When RbKPdBr4 (space group Pmmm) is calculated with DFT (LDA), the lowest zone-center optical phonon frequency (negative if imaginary) is 60.36 cm^-1.